1. V_S–F pair near the amorphous SiO2/1L MoS2 heterointerface, within 1L MoS2, 1.5 Å away from interface no. 1: HSE06+D3(BJ) (remark: one site in one model; not checked against measurements) binding energy (positive if bound) relative to interstitial F 0.3 Å into the amorphous SiO2 (Fermi level at the VBM of monolayer MoS2) 3.09 eV
2. Al2SbAs (P-4m2, No. 115), Ga substituting for Al (GaAl), ordered alloy: DD-RSH-CAM d_min(Ga–As), q = 0 2.51 Å, off-center distance of the Ga dopant, charge state 0 0.02 Å
3. first transition state in the aqueous cleavage of the Si-O bond of Si(CH3)2(OH)-OSiH3 (a cluster model of a low-k organosilicate) by two HF, 3 further explicit waters, etchant at 1 mol/L, its parts already together, associative path; at this point: Si-F forms and 4 H transfers: ωB97M-V/SMD//B3LYP-D4 Wiberg bond index (WBI) for the Si-O bond to the departing group 0.75, central Si atomic charge (IAO) 1.69 e, IAO partial charge of the leaving oxygen atom -1.00 e, Wiberg bond order (WBO) of the forming silicon–fluorine bond 0.14
4. reaction of the HF2⁻ anion with Si(OH)3–OSiH3 (model compound for SiO2) that cleaves the Si–O linkage in water, associative pathway, 6 additional explicit waters, etchant concentration 1 mol/L: LC-ωPBE-D3(BJ)/SMD//B3LYP-D4 (remark: this method missed its lab check; the change with temperature is unreliable) per-bond log10 TST rate (rate in s⁻¹) for 1 M etchant at T = 80 °C 2.6
5. GaN, complex of Li substituting for Ga and Mn substituting for Ga (LiGa–MnGa), charge 0, spin 1, about Cs symmetry, nucleus: Ga with 4 N at 1.87 to 2.04 Å, 3.21 Å from the atom with the most spin, mean of 2 alike: r2SCAN on HSE06 geometries (remark: the isotropic part lacks core polarization; in a test radical the isotropic part was over 25% off the all-electron value) A_iso(⁶⁹Ga) 24.8 MHz, axial hyperfine coupling constant b of ⁶⁹Ga (with A∥ = a + 2b) 1.96 MHz
6. amorphous In-Ga-Zn-O (In:Ga:Zn = 5:1:3), In atom (with a share of the trapped electrons; neighbours O at 2.12, 2.18, 2.30 and 2.52 Å; nearest metal Zn at 3.11 Å; 3.77 Å from the defect) at interstitial H (charge -1; as a hydroxyl; nearest metals Zn at 2.5 Å, Zn at 2.8 Å, In at 2.8 Å, In at 2.8 Å and Zn at 2.8 Å): LAK on r2SCAN geometries (remark: such values missed their lab check, which had only other elements; a learned potential made the glass; it may ionize in a larger cell; metals trap two of the electrons, and in HSE06 such forms are almost never as stable as charge +1; includes a lasting rearrangement of the glass; the sign means little, as η is near 1) nuclear quadrupole interaction constant C_Q(¹¹⁵In) -200 MHz, ηQ 0.84
7. rock-salt PbS, Si interstitial (Si_i), Δμi = 0 for all elements, relative to the elemental phases: HSE (remark: a lower state may be missing; not checked against measurements) E_form (EF at midgap) 1.03 eV, favored charge state for the Fermi level at the gap center 4 e, charge-state +4 formation energy (EF at the VB maximum) -0.58 eV, charge-state +2 formation energy (EF at the VB maximum) 0.68 eV
8. Al2Pt (Fm-3m, No. 225), Ar interstitial (Ar_i), energetically most favorable site, Ar dislodges Pt and takes its place, 8 Al and 1 Pt around Ar, host Pt moved off regular sites: r²SCAN net Bader charge of argon -0.20 e, argon atomic volume V from Bader partitioning 22.2 Å3